First-principles data

We ran HSE06 hybrid DFT on CuGaSTe [R3m, rhombohedral] and found that its calculated VBM–CBM gap is 1.01 eV.